Calculated properties

Formula & Case & Functional & Remark & Result \\
\hline
bare Cu(111) slab & reaction [C2H5O]* + Hf(NEtMe)4 → NEtMe* + [C2H5O]Hf(NEtMe)3 (Hf(NEtMe)4 = tetrakis(ethylmethylamido)hafnium) at a full inhibitor layer of ethanol (bound by EtOH → C2H5O* + ½ H2; 4.7 per nm²), lateral cell area 1.48 nm², under 10 Pa of gas & transition-state theory on r2SCAN+rVV10 & not checked against measurements; a surface atom is drawn up, over an unknown barrier; from a constrained structure, not a true saddle; with estimated vibrations & log10 of the net rate per site in s⁻¹ at 150 °C, for this reaction in the absence of competing ones -11.0; log10 of the net rate per site in s⁻¹ at 250 °C, for this reaction in the absence of competing ones -9.6; log10 of the net rate per site in s⁻¹ at 350 °C, for this reaction in the absence of competing ones -8.7 \\
bare W(110) slab & reaction AlMe3 → AlMe2* + Me* (AlMe3 = trimethylaluminium) at a full inhibitor layer of acetic acid (bound by AcOH → C2H3O2* + ½ H2; 7.4 per nm²), lateral cell area 1.48 nm², under 10 Pa of gas & transition-state theory on optB88-vdW//r2SCAN+rVV10 & not checked against measurements; from a constrained structure, not a true saddle; the final products' energy is unknown; with estimated vibrations & log10 of the net rate per site in s⁻¹ at 150 °C, for this reaction in the absence of competing ones -60.0; log10 of the net rate per site in s⁻¹ at 250 °C, for this reaction in the absence of competing ones -48.7; log10 of the net rate per site in s⁻¹ at 350 °C, for this reaction in the absence of competing ones -41.2 \\
bare Ru(0001) slab & reaction IMe → C5H7N2* + H* (by C-H scission; IMe = 1,3-dimethylimidazol-2-ylidene), lateral cell area 1.01 nm², under 10 Pa of gas & transition-state theory on optB88-vdW//r2SCAN+rVV10 & r2SCAN+rVV10 missed its lab check on sticking probabilities; assumes that the H is carried off & log10 of the net rate per site in s⁻¹ at 150 °C, for this reaction in the absence of competing ones 4.4; log10 of the net rate per site in s⁻¹ at 250 °C, for this reaction in the absence of competing ones 4.4; log10 of the net rate per site in s⁻¹ at 350 °C, for this reaction in the absence of competing ones 4.3; log10 of the net rate per site in s⁻¹ at 450 °C, for this reaction in the absence of competing ones 4.3 \\
bare TiN(100) slab & reaction RuO4 → RuO3* + O* at a full inhibitor layer of pyridine (bound by pyridine → C5H4N* + ½ H2; 4.5 per nm²), lateral cell area 1.78 nm², under 10 Pa of gas & transition-state theory on r2SCAN+rVV10 & not checked against measurements; from a constrained structure, not a true saddle; its electronic state is in doubt; other bonds change too; the adsorbed precursor is ionized, so this holds only at about one per cell; with estimated vibrations & log10 of the net rate per site in s⁻¹ at 150 °C, for this reaction in the absence of competing ones 4.3; log10 of the net rate per site in s⁻¹ at 250 °C, for this reaction in the absence of competing ones 4.3; log10 of the net rate per site in s⁻¹ at 350 °C, for this reaction in the absence of competing ones 4.2 \\
beta-Si$_3$N$_4$ (0001) with 6.0 OH and 6.0 NH groups per nm² & reaction O-H* + Ru(tmm)(CO)3 → O-Ru(CO)3(tmm·H)* (Ru(tmm)(CO)3 = tricarbonyl(trimethylenemethane)ruthenium) at a full inhibitor layer of (dimethylamino)trimethylsilane (bound by SiMe3(NMe2) + H* → SiC3H9* + C2H7N; 2.0 per nm²), lateral cell area 1.50 nm², under 10 Pa of gas & transition-state theory on r2SCAN+rVV10 & not checked against measurements; no saddle was found; the product can fall back, so it assumes a further step that takes 1 s; the products lie above the transition state; the slab has a lower form; with estimated vibrations & log10 of the net rate per site in s⁻¹ at 150 °C, for this reaction in the absence of competing ones -34.2; log10 of the net rate per site in s⁻¹ at 250 °C, for this reaction in the absence of competing ones -30.4; log10 of the net rate per site in s⁻¹ at 350 °C, for this reaction in the absence of competing ones -27.8 \\
amorphous HfO$_2$ film surface with an areal OH density of 6.7/nm² & reaction O-H* + Hf(MeCp)2Me2 → O-Hf(MeCp)2Me* + CH4 (Hf(MeCp)2Me2 = dimethylbis(methylcyclopentadienyl)hafnium) at a full inhibitor layer of acetic acid (bound by AcOH + OH* → C2H3O2* + H2O; 6.7 per nm²), less one molecule per cell,, lateral cell area 1.19 nm², under 10 Pa of gas & transition-state theory on rev-vdW-DF2//r2SCAN+rVV10 & not checked against measurements; a surface atom is drawn up, over an unknown barrier; an unconfirmed saddle; one patch of a glass that a learned potential made; with estimated vibrations & log10 of the net rate per site in s⁻¹ at 150 °C, for this reaction in the absence of competing ones -11.4; log10 of the net rate per site in s⁻¹ at 250 °C, for this reaction in the absence of competing ones -9.6; log10 of the net rate per site in s⁻¹ at 350 °C, for this reaction in the absence of competing ones -8.4 \\
wurtzite CoO(0001) with 5.7 bridging OH per nm² (a model of native cobalt oxide) & reaction OH* + AcOH → OAc* + H2O (AcOH = acetic acid), lateral cell area 1.40 nm², under 10 Pa of gas & transition-state theory on optB88-vdW//r2SCAN+rVV10 & r2SCAN+rVV10 missed its lab check on sticking probabilities; an upper limit; no saddle was found; this method nearly closes the oxide's gap; with estimated vibrations & log10 of the net rate per site in s⁻¹ at 150 °C, for this reaction in the absence of competing ones 4.5; log10 of the net rate per site in s⁻¹ at 250 °C, for this reaction in the absence of competing ones 4.5; log10 of the net rate per site in s⁻¹ at 350 °C, for this reaction in the absence of competing ones 4.4; log10 of the net rate per site in s⁻¹ at 450 °C, for this reaction in the absence of competing ones 4.4 \\
amorphous TiO$_2$ film surface with an areal OH density of 4.1/nm² & reaction O-H* + MoCp2H2 → O-MoH2(C5H5)* + CpH (MoCp2H2 = bis(cyclopentadienyl)dihydridomolybdenum), lateral cell area 1.46 nm², under 10 Pa of gas & transition-state theory on optB88-vdW//r2SCAN+rVV10 & r2SCAN+rVV10 missed its lab check on sticking probabilities; a lower path may exist; one patch of a glass that a learned potential made; with estimated vibrations & log10 of the net rate per site in s⁻¹ at 150 °C, for this reaction in the absence of competing ones -4.3; log10 of the net rate per site in s⁻¹ at 250 °C, for this reaction in the absence of competing ones -1.3; log10 of the net rate per site in s⁻¹ at 350 °C, for this reaction in the absence of competing ones -0.9; log10 of the net rate per site in s⁻¹ at 450 °C, for this reaction in the absence of competing ones -1.0 \\
methylated amorphous SiO$_2$ as a model for SiOCH, with 2.8 Si–CH$_3$ nm⁻² and 1.4 OH nm⁻² & reaction O-H* + RuCpEt(CO)2 → O-Ru(C5H5)(CO)2* + C2H6 (RuCpEt(CO)2 = dicarbonyl(cyclopentadienyl)(ethyl)ruthenium) at a full inhibitor layer of bis(dimethylamino)dimethylsilane (bound by SiMe2(NMe2)2 + H* → SiC4H12N* + C2H7N; 0.7 per nm²), lateral cell area 1.45 nm², under 10 Pa of gas & transition-state theory on ωB97M-V//r2SCAN+rVV10 & not checked against measurements; an unconfirmed saddle; one patch of a glass that a learned potential made; the separated products may be too high; the slab may have a lower form; with estimated vibrations & log10 of the net rate per site in s⁻¹ at 150 °C, for this reaction in the absence of competing ones -19.4; log10 of the net rate per site in s⁻¹ at 250 °C, for this reaction in the absence of competing ones -15.9; log10 of the net rate per site in s⁻¹ at 350 °C, for this reaction in the absence of competing ones -13.6 \\
bare Mo(110) & reaction pyrrole → NC4H4* + H* (by N-H scission), 1.12 nm² cell, gas at 10 Pa & transition-state theory on optB88-vdW//r2SCAN+rVV10 & r2SCAN+rVV10 missed its lab check on sticking probabilities; with estimated vibrations & log10 of the net rate per site in s⁻¹ at 150 °C, for this reaction in the absence of competing ones 3.9; log10 of the net rate per site in s⁻¹ at 250 °C, for this reaction in the absence of competing ones 4.4; log10 of the net rate per site in s⁻¹ at 350 °C, for this reaction in the absence of competing ones 4.4; log10 of the net rate per site in s⁻¹ at 450 °C, for this reaction in the absence of competing ones 4.4 \\
monoclinic ZrO$_2$(-111), hydroxylated (4.5 bridging OH per nm²) & reaction O-[C3H9Si]* + HfCl4 → O-HfCl3* + [C3H9Si]Cl at a full inhibitor layer of (dimethylamino)trimethylsilane (bound by SiMe3(NMe2) + H* → SiC3H9* + C2H7N; 3.0 per nm²), lateral cell area 1.33 nm², under 10 Pa of gas & transition-state theory on r2SCAN+rVV10 & not checked against measurements; from a constrained structure, not a true saddle; the top may be a constrained point on the way into the layer; with estimated vibrations & log10 of the net rate per site in s⁻¹ at 150 °C, for this reaction in the absence of competing ones -7.1; log10 of the net rate per site in s⁻¹ at 250 °C, for this reaction in the absence of competing ones -5.7; log10 of the net rate per site in s⁻¹ at 350 °C, for this reaction in the absence of competing ones -4.8 \\
amorphous Al$_2$O$_3$ film surface with an areal OH density of 7.2/nm² & reaction O-[C6H15Si]* + MoCl5 → O-MoCl4* + [C6H15Si]Cl at a full inhibitor layer of butyl(dimethylamino)dimethylsilane (bound by SiMe2(nBu)(NMe2) + H* → SiC6H15* + C2H7N; 2.7 per nm²), less one molecule per cell,, lateral cell area 1.11 nm², under 10 Pa of gas & transition-state theory on rev-vdW-DF2//r2SCAN+rVV10 & not checked against measurements; from a constrained structure, not a true saddle; one patch of a glass that a learned potential made; the reference layer relaxed to a lower form; the slab has a lower form; the true top may be higher; with estimated vibrations & log10 of the net rate per site in s⁻¹ at 250 °C, for this reaction in the absence of competing ones -11.1; log10 of the net rate per site in s⁻¹ at 400 °C, for this reaction in the absence of competing ones -9.0; log10 of the net rate per site in s⁻¹ at 550 °C, for this reaction in the absence of competing ones -7.6 \\
amorphous WO$_3$ slab with a surface OH density of 4.1 per nm², modeling the native oxide on tungsten & reaction Ru(tmm)(CO)3 → Ru(tmm)(CO)2* + CO (Ru(tmm)(CO)3 = tricarbonyl(trimethylenemethane)ruthenium) at a full inhibitor layer of trimethoxy(propyl)silane (bound by Si(nPr)(OMe)3 + H* → SiC5H13O2* + CH4O; 2.0 per nm²), less one molecule per cell,, lateral cell area 1.46 nm², under 10 Pa of gas & transition-state theory on r2SCAN+rVV10 & not checked against measurements; a structure isn't fully relaxed; from a constrained structure, not a true saddle; one patch of a glass that a learned potential made; with estimated vibrations & log10 of the net rate per site in s⁻¹ at 150 °C, for this reaction in the absence of competing ones -17.3; log10 of the net rate per site in s⁻¹ at 250 °C, for this reaction in the absence of competing ones -14.1; log10 of the net rate per site in s⁻¹ at 350 °C, for this reaction in the absence of competing ones -11.9 \\
amorphous Ta2O5 with 4.7 OH per nm² & reaction Hf(NEtMe)4 → Hf(NEtMe)3* + NEtMe* (Hf(NEtMe)4 = tetrakis(ethylmethylamido)hafnium), 1.27 nm² cell, gas at 10 Pa & transition-state theory on r2SCAN+rVV10 & this method missed its lab check on sticking probabilities; crowded by its periodic images; one patch of a glass that a learned potential made; other bonds change too; the product can fall back, so it assumes a further step that takes 1 s; the slab has a lower form; with estimated vibrations & log10 of the net rate per site in s⁻¹ at 150 °C, for this reaction in the absence of competing ones -3.6; log10 of the net rate per site in s⁻¹ at 250 °C, for this reaction in the absence of competing ones -3.0; log10 of the net rate per site in s⁻¹ at 350 °C, for this reaction in the absence of competing ones -4.8; log10 of the net rate per site in s⁻¹ at 450 °C, for this reaction in the absence of competing ones -6.7 \\